First-principles data

- SnSi3 in P-6m2, +0.5% [0001] uniaxial strain: r2SCAN density of states within about 0.2 eV of the Fermi energy 0.097 states/eV per atom, energy difference ΔE with respect to the unstrained lattice 0.292 meV per atom, axial stress under uniaxial loading (tensile positive) 0.835 GPa